DFT results

gas-phase oxidative addition Mo(EtCp)2 + H2 → MoH2(EtCp)2 by ωB97X-D3(BJ) → length of the broken H–H bond at the product geometry 2.04 Å, Mayer BO of the ruptured H-H bond at the product geometry 0.00, new Mo–H bond length in the product 1.67 Å, net atomic charge of Mo in the product from Hirshfeld population analysis 0.35 e
transition state of the gas-phase protolysis SiH(N(CH3)2)3 + HI → SiI(N(CH3)2)3 + H2, singlet path by ωB97X-D3(BJ) → d(H–H) of the forming bond 0.87 Å, Mayer bond index of the incipient H–H bond 0.53